DFT results

Compound	Case	Functional	Remark	Ea(from adsorbed state, 250 °C) in the Arrhenius rate law [eV]	log10 of the first-order rate constant for reaction of the adsorbed species, in s⁻¹, at 250 °C	lg(k_rev/s⁻¹), T = 250 °C	log10 of the reaction probability per surface collision at 250 °C
Cu2O(100) with 5.6 bridging OH per nm² (a model of copper's native oxide)	reaction O-H* + Hf(NMe2)4 → O-Hf(NMe2)3* + HNMe2 (Hf(NMe2)4 = tetrakis(dimethylamido)hafnium) at a full inhibitor layer of 3-hexyne (bound by hexyne + H* → C6H11*; 2.8 per nm²), less one molecule per cell,, 1.43 nm² cell, gas at 10 Pa	transition-state theory on optB88-vdW//r²SCAN+rVV10	not checked against measurements; with estimated vibrations	0.59	2.9	4.7	-7.0